First-principles data

According to DFT-r2SCAN, Lu1 Mo1 O12 P3 (space group R3̄) has a D_calc of 3.66 g/cm^3, a signed distance to the hull of all other phases (positive above) of 21 meV/atom and a cohesive energy of 5.74 eV atom⁻¹.
According to r2SCAN+rVV10, B6 Bi5 Hf12 Hg3 Pb2 (space group P6̄m2) has a mean atomic volume of 20.0 A^3/atom.
According to r2SCAN+rVV10, F7 Ge2 Nb1 O1 (space group Pc) has a modulus of rigidity of 16 GPa and a modulus of elasticity of 39 GPa.
According to DFT-HSE06, As4 Cu6 Mg3 S12 (space group R3) has a magnetic moment of 0.00 μB/atom.